First-principles data

Within DFT-r2SCAN, an In atom (bonded to 6 O at 2.07 to 2.38 Å) in a-InGaZnO<sub>4</sub> cooled at a rate of 3 × 10¹² K/s (pristine structure from quench run 3) (remark: such values missed their lab check, which had only other elements; a learned potential made the glass) is found to have a ¹¹⁵In C_Q of -98 MHz and a η (EFG) of 0.86.

An In atom (bonded to 5 O and 1 H; to 6 O without the defect; 2.37 Å from the defect) at an O vacancy holding one H (charge -1; as H on metal; the missing O was bonded to 3 In and 1 Ga; nearest metals Ga at 1.4 Å, In at 2.0 Å, In at 2.5 Å, In at 3.6 Å and Ga at 3.9 Å) in amorphous In-Ga-Zn oxide (In:Ga:Zn = 3:1:1) was studied in DFT-r2SCAN (remark: such values missed their lab check, which had only other elements; a learned potential made the glass; metals trap two of the electrons, and in HSE06 such forms are almost never as stable as charge +1), where its ¹¹⁵In C_Q equals -227 MHz and its η (EFG) equals 0.64.

Within DFT-r2SCAN, an In atom (bonded to 6 O; to 4 O without the defect; 3.04 Å from the defect) at interstitial H (charge -1; as a hydroxyl; nearest metals Zn at 2.3 Å, In at 2.6 Å, In at 2.7 Å, In at 3.0 Å and In at 3.0 Å) in amorphous In-Ga-Zn oxide (In:Ga:Zn = 2:1:1) (remark: such values missed their lab check, which had only other elements; a learned potential made the glass; it may ionize in a larger cell; metals trap two of the electrons, and in HSE06 such forms are almost never as stable as charge +1) is found to have a ¹¹⁵In C_Q of -177 MHz and a η (EFG) of 0.50.